fcc Mg (311) surface, 8.1 Å film
functional: PET-MAD-S 1.6 (machine-learned potential)
γ_surf: 0.83 J/m2
expt.: Mg (P63/mmc): mean surface energy = 0.79 J/m²

orthorhombic TiNbMo2 (010) surface (space group #44), 4.4 Å film
functional: PET-OMAD-S (machine-learned potential)
γ_surf: 2.47 J/m2

rhombohedral Na2ClBr (11-20) surface (space group #166), 11.9 Å film
functional: DFT-LDA
γ_surf: 0.39 J/m2

WMn2B4 (space group Immm), (010) surface, 6.2 Å film
functional: DFT (PBE)
γ_surf: 3.16 J/m2

SrPd2As2 (space group P4/nmm), (100) surface, 4.5 Å film
functional: PET-OMAD-S (machine-learned potential)
γ_surf: 0.70 J/m2

rhombohedral RuCo (11-20) surface (space group #166), 5.2 Å film
functional: DFT (PBEsol)
remark: not the ground state
γ_surf: 3.01 J/m2

rock salt NaCl (001) surface (space group #225), 14.0 Å film
functional: r2SCAN meta-GGA
γ_surf: 0.20 J/m2
expt.: surface energy = 0.3 J/m² ((001) face, extrapolated to 0 K, cleavage or contact angle)

SnSiO4 (space group Pmn21), (100) surface, 5.9 Å film
functional: MACE-MPA-0 (machine-learned potential)
γ_surf: 0.58 J/m2